amorphous In-Ga-Zn oxide (In:Ga:Zn = 1:3:2), O atom (bonded to 1 Ga and 3 Zn; 3.68 Å from the defect) at interstitial H (charge -1; as a hydroxyl; nearest metals Zn at 2.3 Å, Zn at 2.4 Å, Ga at 2.6 Å, In at 2.6 Å and In at 3.0 Å) / HSE06 on r²SCAN geometries (remark: such values missed their lab check; a learned potential made the glass; metals trap two of the electrons, and in HSE06 such forms are almost never as stable as charge +1) / ¹⁷O quadrupole coupling C_Q (eQV_zz/h): -2.98 MHz
amorphous indium gallium oxide with an atomic In:Ga ratio of 1:5, O atom (bonded to 3 Ga; 3.11 Å from the defect) at interstitial H (charge -1; as a hydroxyl; nearest metals Ga at 2.3 Å, Ga at 2.6 Å, In at 2.7 Å, Ga at 2.8 Å and Ga at 3.1 Å) / HSE06 on r²SCAN geometries (remark: such values missed their lab check; a learned potential made the glass; metals trap two of the electrons, and in HSE06 such forms are almost never as stable as charge +1) / ¹⁷O quadrupole coupling C_Q (eQV_zz/h): -5.73 MHz
amorphous indium gallium oxide with an atomic In:Ga ratio of 1:2, O atom (neighbours Ga at 1.88 Å (which has 5 O), In at 2.16 Å (5 O), In at 2.20 Å (5 O), Ga at 2.20 Å (5 O); 1.39 Å from the defect) at an O vacancy (charge 0; the missing O was bonded to 2 In and 2 Ga; nearest metals In at 1.8 Å, Ga at 2.1 Å, Ga at 2.1 Å, In at 2.6 Å and Ga at 3.3 Å) / r2SCAN (remark: such values missed their lab check; a learned potential made the glass; the sign means little, as η is near 1) / ¹⁷O quadrupole coupling C_Q (eQV_zz/h): -1.71 MHz / asymmetry parameter η of the electric field gradient tensor: 0.94
amorphous indium zinc oxide with an atomic In:Zn ratio of 1:5, O atom (bonded to 2 In and 1 Zn at 1.86 to 2.17 Å), defect-free quenched configuration #6 / LAK on r²SCAN geometries (remark: such values missed their lab check; a learned potential made the glass) / ¹⁷O quadrupole coupling C_Q (eQV_zz/h): 4.60 MHz